{"formula": "Ru6GaGe", "sg": "P-6m2", "xc": "MS-B86bl", "remark": "doubtful: the cell and its end members may not have kept one structure", "energy of mixing from Ru3Ge and Ru3Ga in the P63/mmc structure [meV/atom]": 0.722}
{"formula": "Mn2AuN", "sg": "R-3m", "case": "(11-20) surface, 4.3 Å film", "xc": "PET-OMat-S (machine-learned potential)", "surface energy [J/m2]": 1.4}
{"formula": "hexagonal Fr2RbSb", "sg": "No. 194", "case": "Bi atom occupying a Sb lattice site, substitution level 1/8", "xc": "r2SCAN", "lattice constant a [Å]": 6.486, "lattice constant c [Å]": 12.29, "mean distance from the doped site to its 11 nearest neighbours [Å]": 4.118, "change in volume per atom [%]": 0.622}
{"formula": "Li2ZrF6", "sg": "P-31m", "case": "(10-11) surface, 9.5 Å film", "xc": "HSE06", "calculated smallest direct gap [eV]": 8.566}
{"formula": "trigonal TaV3Ga2C2", "sg": "No. 156", "case": "(11-20) face, 7.4 Å thin film", "xc": "BLYP", "density of states within about 0.2 eV of the Fermi level [states/eV per atom]": 0.737}
{"formula": "monoclinic ordered Ga0.5Al0.5As0.125Sb0.875", "sg": "No. 8", "case": "Mg atom occupying an Al lattice site (site 4 of 4), substitution level 1/12", "xc": "PET-OMat-S (machine-learned potential)", "substitution energy [eV]": 0.1}
{"formula": "tetragonal RbSrCl2Br", "sg": "No. 127", "case": "(100) face, 7.6 Å thin film", "xc": "r2SCAN", "ionization energy [eV]": 7.0}
{"formula": "Na2PtS2", "sg": "Immm", "case": "(010) surface, 16.5 Å film", "xc": "HSE06", "ionization energy [eV]": 5.4}
{"formula": "tetragonal BaMnIrAs2", "sg": "No. 119", "case": "(100) face, 5.9 Å thin film", "xc": "PBEsol", "remark": "not the ground state", "calculated band gap [eV]": 0.0}
{"formula": "Rb2Mg3GeP4", "sg": "C222", "case": "neutral H interstitial, 30-atom cell, from the pure elements", "xc": "PBEsol+D3(BJ)", "remark": "doubtful: it includes the strain energy of another functional's geometry", "defect formation energy [eV]": 0.5}
{"formula": "orthorhombic YZr5Zn6", "sg": "No. 71", "case": "neutral antisite Zn on the Zr sublattice (site 2 of 3), 24 atoms/cell", "xc": "PBEsol", "density of states within about 0.4 eV of the Fermi level [states/eV per atom]": 0.682}
{"formula": "AgInBi", "sg": "Immm", "case": "(100) surface, 4.2 Å film", "xc": "HSE03", "remark": "doubtful: it includes the strain energy of another functional's geometry", "surface energy [J/m2]": 0.5}
{"formula": "Ti3WRu4", "sg": "R-3m", "case": "neutral Ru-on-Ti antisite (site 2 of 2), 32-atom cell", "xc": "optPBE-vdW", "density of states within about 0.4 eV of the Fermi level [states/eV per atom]": 0.728}
{"formula": "orthorhombic ordered Hf0.5Ti0.5MoN", "sg": "No. 74", "xc": "MACE-MPA-0 (machine-learned potential)", "shear modulus (Hill average) [GPa]": 110.7, "Young's modulus (Hill average) [GPa]": 289.3, "highest zone-centre vibration of the computed cell [cm⁻¹]": 569.3, "energy of mixing from HfMoN and TiMoN in the P4/nmm structure [meV/atom]": 9.248, "Poisson's ratio (Hill average)": 0.307, "longitudinal speed of sound in a polycrystal [km/s]": 6.346}
{"formula": "cubic PtPdCu2", "sg": "No. 225", "case": "(110) face, 6.3 Å thin film", "xc": "r2SCAN", "mean distance to the nearest neighbour [Å]": 2.560, "distance between the film's outermost nuclei [Å]": 4.227, "shortest distance between two atoms [Å]": 2.547}
{"formula": "triclinic ordered In0.8Al0.2P0.4Sb0.6", "sg": "No. 1", "case": "neutral vacancy on the Sb sublattice (site 3 of 3), 30-atom cell, chemical potentials of the pure elements", "xc": "SOGGA11", "remark": "doubtful: it includes the strain energy of another functional's geometry", "defect formation energy [eV]": 1.2}